Calculated properties

| formula | space group | system | method | remark | result |
|---|---|---|---|---|---|
| ScAlO<sub>3</sub> perovskite | - | hydrogen atom occupying an oxygen lattice site (site 1 of 2), 1 in 24 | r2SCAN | - | total spin moment per cell 1 Bohr magnetons; largest atomic spin magnetic moment 0.372 Bohr magnetons |
| chalcostibite CuSbS<sub>2</sub> | - | vanadium atom occupying a copper lattice site, 1 in 8 | PBEsol | doubtful: the moment doesn't fit the electron count, so bands are partly filled on this k-mesh | total spin moment per cell 1.851 Bohr magnetons; largest atomic spin magnetic moment 1.401 Bohr magnetons |
| double perovskite Sr<sub>2</sub>AlNbO<sub>6</sub> | - | iron atom occupying an aluminum lattice site, 1 in 4 | PBEsol+SOC | - | total spin moment per cell 1.007 Bohr magnetons; largest atomic spin magnetic moment 0.948 Bohr magnetons; largest orbital moment magnitude on any atom 0.409 Bohr magnetons |
| Tl<sub>3</sub>AsS<sub>3</sub> | #160 | tin atom occupying an arsenic lattice site, under +1.6% of biaxial strain in the (0001) plane, 1 in 4 | LAK | doubtful: it relaxed to a cell whose proportions differ from the given one's by over 8% | total spin moment per cell 1 Bohr magnetons; largest atomic spin magnetic moment 0.243 Bohr magnetons |